Co3Pa(BO3)4 (No. 5)
functional: r²SCAN+U
mean Bader charge (Co): 1.59 e
mean Bader charge (Pa): 3.05 e
mean Bader charge (B): 2.42 e
mean Bader charge (O): -1.46 e

AgIn12Bi6 (R-3)
functional: r²SCAN+rVV10
mean Bader charge (Ag): -0.14 e
mean Bader charge (In): 0.14 e
mean Bader charge (Bi): -0.25 e

BaInGe2S6 (No. 15)
functional: r²SCAN+rVV10
mean Bader charge (Ba): 1.53 e
mean Bader charge (In): 1.44 e
mean Bader charge (Ge): 1.26 e
mean Bader charge (S): -0.91 e

K2CaThF8 (No. 119)
functional: r2SCAN
mean Bader charge (K): 0.89 e
mean Bader charge (Ca): 1.72 e
mean Bader charge (Th): 3.01 e
mean Bader charge (F): -0.81 e

MnPtCuGa (No. 216)
functional: r2SCAN
mean Bader charge (Mn): 0.88 e
mean Bader charge (Pt): -1.34 e
mean Bader charge (Cu): -0.03 e
mean Bader charge (Ga): 0.50 e

PbAc2I2 (R-3m)
functional: r²SCAN+rVV10
mean Bader charge (Pb): -2.06 e
mean Bader charge (Ac): 1.78 e
mean Bader charge (I): -0.75 e

C13H10Cl2N2PtS (No. 2)
functional: r²SCAN+rVV10
mean Bader charge (N): -0.58 e
mean Bader charge (H): 0.08 e
mean Bader charge (Pt): 0.56 e
mean Bader charge (C): 0.04 e
mean Bader charge (S): 0.13 e
mean Bader charge (Cl): -0.40 e

Y3CrPt12 (No. 123)
functional: r2SCAN
mean Bader charge (Y): 1.80 e
mean Bader charge (Cr): 1.19 e
mean Bader charge (Pt): -0.55 e

Ba2MgPd4In3 (P-4m2)
functional: r2SCAN
mean Bader charge (Ba): 1.27 e
mean Bader charge (Mg): 1.39 e
mean Bader charge (Pd): -1.13 e
mean Bader charge (In): 0.19 e

RbKSeO3 (P-3m1)
functional: r2SCAN
mean Bader charge (Rb): 0.86 e
mean Bader charge (K): 0.87 e
mean Bader charge (Se): 1.93 e
mean Bader charge (O): -1.22 e

Y4MgV3O12 (No. 2)
functional: r²SCAN+U
mean Bader charge (Y): 2.23 e
mean Bader charge (Mg): 1.75 e
mean Bader charge (V): 2.02 e
mean Bader charge (O): -1.39 e

Cs2LiGaBi2 (Ibam)
functional: r²SCAN+rVV10
mean Bader charge (Cs): 0.66 e
mean Bader charge (Li): 0.87 e
mean Bader charge (Ga): 0.22 e
mean Bader charge (Bi): -1.21 e

Sc5Mg4Pt4 (No. 87)
functional: r2SCAN
mean Bader charge (Sc): 1.47 e
mean Bader charge (Mg): 1.43 e
mean Bader charge (Pt): -3.27 e

AgBi5Te8 (No. 216)
functional: r²SCAN+rVV10
mean Bader charge (Ag): 0.22 e
mean Bader charge (Bi): 0.83 e
mean Bader charge (Te): -0.55 e

Mg5Au4Bi (No. 123)
functional: r2SCAN
mean Bader charge (Mg): 1.59 e
mean Bader charge (Au): -1.76 e
mean Bader charge (Bi): -0.95 e

Ba3AlF9 (Pnma)
functional: r2SCAN
mean Bader charge (Ba): 1.74 e
mean Bader charge (Al): 2.63 e
mean Bader charge (F): -0.87 e